{"compound": "MoMnNi14", "space_group": "P4/mmm", "system": "Mn_Ni^{0} (site 2 of 5), periodic cell with 32 atoms", "method": "r2SCAN meta-GGA", "density of states within about 0.4 eV of the Fermi energy [states/eV per atom]": 0.933, "spin polarization near the Fermi level [%]": -44.56, "M_tot per cell [μ_B]": 26.11, "largest local magnetic moment (spin contribution) [μ_B]": 3.762}
{"compound": "zinc-blende MgSe", "system": "Rh_Mg, 1 out of 27", "method": "PBEsol+SOC", "M_tot per cell [μ_B]": 2.992, "largest local magnetic moment (spin contribution) [μ_B]": 1.620, "largest magnitude of the atomic orbital moment μL [μ_B]": 0.238}
{"compound": "BaCuGa2", "space_group": "Cmcm", "system": "(001) surface, 3.5 Å film", "method": "HSE06 hybrid DFT", "density of states within about 0.2 eV of the Fermi energy [states/eV per atom]": 0.736}
{"compound": "SrCa2Pd2", "space_group": "P4/mbm", "system": "Pt_Pd, 1 out of 12", "method": "r2SCAN meta-GGA", "density of states within about 0.4 eV of the Fermi energy [states/eV per atom]": 0.402}
{"compound": "beta-Mn3Al9Si", "system": "Cd_Al (13-fold site), 1 out of 18", "method": "r2SCAN meta-GGA", "remark": "doubtful: the moment doesn't fit the electron count, so bands are partly filled on this k-mesh", "M_tot per cell [μ_B]": 10.78, "largest local magnetic moment (spin contribution) [μ_B]": 2.133}
{"compound": "BaPt4Al6", "space_group": "P-6m2", "method": "r2SCAN meta-GGA", "density of states within about 0.4 eV of the Fermi energy [states/eV per atom]": 0.339}
{"compound": "infinite-layer BaCuO2", "method": "DFT-LDA", "density of states within about 0.4 eV of the Fermi energy [states/eV per atom]": 0.392}
{"compound": "SrLa2S2F4", "space_group": "I4/mmm", "method": "DFT (PBEsol)", "volume per atom [Å³/atom]": 17.6}
{"compound": "TiSe2", "space_group": "R-3m", "system": "sheet, 1 layer", "method": "r2SCAN+D3(BJ)", "average nearest-neighbor distance [Å]": 2.549, "thickness excluding van der Waals radii [Å]": 3.048, "a [Å]": 3.539}
{"compound": "Sc6GeSe2S3", "space_group": "C2/m", "system": "Sc_i^{0}, periodic cell with 36 atoms", "method": "HSE06 hybrid DFT", "density of states within about 0.4 eV of the Fermi energy [states/eV per atom]": 0.375}
{"compound": "Ti6RuFe", "space_group": "I4/mmm", "system": "(100)-oriented surface, thickness t = 6.3 Å", "method": "r2SCAN meta-GGA", "E_surf [J/m^2]": 2.09}
{"compound": "In3NAsSb", "space_group": "Cm", "system": "V_In^{0} (site 2 of 3), relative to the pure elements, supercell of 36 atoms", "method": "DFT-LDA", "remark": "doubtful: it includes the strain energy of another functional's geometry", "energy of formation [eV]": 2.11}
{"compound": "Mg3BN3", "space_group": "P4/mmm", "system": "(110)-oriented surface, thickness t = 4.4 Å", "method": "r2SCAN meta-GGA", "IP [eV]": 4.29}
{"compound": "Ca6Mg5Al", "space_group": "C2/m", "system": "Zn_Mg (site 1 of 3), 1 out of 10", "method": "HSE06 hybrid DFT", "density of states within about 0.4 eV of the Fermi energy [states/eV per atom]": 0.573}
{"compound": "MgZn2WN4", "space_group": "I-42m", "system": "(100) surface, 9.4 Å film", "method": "r2SCAN meta-GGA", "IP [eV]": 5.90}
{"compound": "AlB2-type CrB2", "space_group": "P6/mmm", "method": "PBEsol+DMFT", "largest screened d-shell local moment in the paramagnetic phase [μ_B]": 1.040, "instantaneous d-shell moment (maximum over sites) [μ_B]": 2.140}
{"compound": "Ti2MoAl2", "space_group": "P-1", "method": "DFT-LDA", "density of states within about 0.4 eV of the Fermi energy [states/eV per atom]": 0.742}
{"compound": "NaCl-type PuSb", "lab value": "ordered moment = 0.63 μB (for Pu)", "method": "optB86b-vdW", "density of states within about 0.2 eV of the Fermi energy [states/eV per atom]": 3.642, "Fermi velocity averaged over the Fermi surface [10⁵ m/s]": 0.759, "spin polarization near the Fermi level [%]": 97.78, "largest local magnetic moment (spin contribution) [μ_B]": 5.003}
{"compound": "BiInSe3", "space_group": "Pnma", "system": "(010)-oriented surface, thickness t = 4.1 Å", "method": "HSE06 hybrid DFT", "electron affinity χ [eV]": 4.08}
{"compound": "Ca2Rh3As", "space_group": "R-3m", "system": "B_i^{0}, relative to the pure elements, supercell of 24 atoms", "method": "optB88-vdW", "remark": "doubtful: it includes the strain energy of another functional's geometry", "energy of formation [eV]": 1.71}
{"compound": "BaCaSn", "space_group": "Pnma", "system": "(001)-oriented surface, thickness t = 9.6 Å", "method": "HSE03", "calculated energy band gap [eV]": 0.51}
{"compound": "FeNi4Al", "space_group": "C2/m", "method": "MACE-MPA-0 (machine-learned potential)", "remark": "without LO-TO splitting", "highest phonon wavenumber at q = 0 (without LO–TO splitting) [cm^-1]": 312}
{"compound": "Sc2Ni4Pt4ZnAu", "space_group": "Pmm2", "method": "BEEF-vdW", "density of states within about 0.4 eV of the Fermi energy [states/eV per atom]": 0.719}
{"compound": "2H-WS2", "system": "Li_W, 1 out of 8", "method": "mTASK", "remark": "doubtful: the moment doesn't fit the electron count, so bands are partly filled on this k-mesh", "M_tot per cell [μ_B]": 1.431, "largest local magnetic moment (spin contribution) [μ_B]": 0.278}